We ran r²SCAN on Sc4SnC2Sb in P-6m2 (remark: metallic, and in good metals electrons carry most of the heat) and found that its electronic thermal conductivity by Wiedemann Franz at 300 K (PBEsol) is 25 W/(m K), its bulk over shear modulus is 1.58, its longitudinal sound speed is 6.11 km/s, its transverse sound speed is 3.58 km/s, its mean sound speed is 3.97 km/s, its Debye temperature is 450 K and its minimum lattice thermal conductivity is 1.1 W/(m K).
When CuAl2-type FeSn2 is calculated with r²SCAN (remark: metallic, and in good metals electrons carry most of the heat), the electronic thermal conductivity by Wiedemann Franz at 300 K (PBEsol) is 21 W/(m K), the bulk over shear modulus is 1.33, the longitudinal sound speed is 4.40 km/s, the transverse sound speed is 2.69 km/s, the mean sound speed is 2.97 km/s, the Debye temperature is 330 K and the minimum lattice thermal conductivity is 0.76 W/(m K).
We ran r²SCAN on Pt3Cd in Cmmm (remark: metallic, and in good metals electrons carry most of the heat) and found that its electronic thermal conductivity by Wiedemann Franz at 300 K is 90 W/(m K), its bulk over shear modulus is 3.30, its longitudinal sound speed is 4.09 km/s, its transverse sound speed is 1.90 km/s, its mean sound speed is 2.14 km/s, its Debye temperature is 253 K and its minimum lattice thermal conductivity is 0.69 W/(m K).
When SrLaMg2 in P4/mmm is calculated with r²SCAN (remark: metallic, and in good metals electrons carry most of the heat), the electronic thermal conductivity by Wiedemann Franz at 300 K (PBEsol) is 14 W/(m K), the bulk over shear modulus is 1.44, the longitudinal sound speed is 3.91 km/s, the transverse sound speed is 2.35 km/s, the mean sound speed is 2.60 km/s, the Debye temperature is 239 K and the minimum lattice thermal conductivity is 0.46 W/(m K).